First-principles data

Calculations on SrMgNI [P-3m1] with r2SCAN yield a heat of formation of -1.02 eV atom⁻¹.

With rev-vdW-DF2, we obtain for GeTeH2 [Cm, #8] a volume per atom of 25.5 Å³ per atom.

Calculations on Nb5Ru [P4/mmm, #123] with mBEEF yield a volume per atom of 16.8 Å³ per atom.

With LDA, we obtain for ordered Zr0.2Ti0.8C [I4/m, #87] (on the lattice of TaTi4C5) a calculated electronic band gap of 0.00 eV.

With r2SCAN, we obtain for Rb3K3OS2 [Fmm2, #42] a calculated minimum vertical band gap of 2.087 eV.

With LDA, we obtain for SrSnF6 [R-3m, #166] an effective mass of electrons of 0.55 m_e.

With PBEsol, we obtain for Lu4N2O3 [C2/m, #12] (on the lattice of La4N2O3) a lowest zone-centre optic mode frequency (negative when imaginary) of -120.7 1/cm, a ⟨ε∞⟩ of 5.135 and a n∞ (orientational average) of 2.266.

With PBEsol, we obtain for Te3SeO8 [C2, #5] (remark: doubtful) a hole effective mass mh* harmonically averaged over directions of 2.251 m_e.

With HSE06, we obtain for YGaCO [R-3m] (-1.5% uniaxial strain along [1-100]) a calculated electronic band gap of 1.45 eV.

With PET-OMat-S (machine-learned potential), we obtain for Ti6Nb3NiPd2 [Cmmm] (remark: without LO-TO splitting) a maximum zone-center phonon frequency (no LO-TO splitting) of 252 1/cm.

With r2SCAN, we obtain for SrIn2O4 [Ama2, #40] (remark: without LO-TO splitting) a maximum zone-center phonon frequency (no LO-TO splitting) of 650 1/cm.

Calculations on ZrSiC2 [P6_3mc, #186] with PBEsol yield a volume per atom of 13.2 Å³ per atom.

Calculations on Ni5AsTe2 [I4/mmm] with vdW-DF-cx yield a density of states N(E) averaged over approximately EF ± 0.2 eV of 0.727 states/eV per atom.

Calculations on Ga4Al3NP6 [R3m, #160] with r2SCAN+rVV10 yield a heat of formation of -0.55 eV atom⁻¹.

With GFN1-xTB (tight binding), we obtain for TaTi3S4Se4 [P3m1, #156] (remark: doubtful: it relaxed to a cell whose proportions differ from the given one's by over 8%; without LO-TO splitting) a maximum zone-center phonon frequency (no LO-TO splitting) of 352 1/cm.

With HSE06, we obtain for VRuF6 [R-3, #148] a lowest zone-centre optic mode frequency (negative when imaginary) of -322.4 1/cm.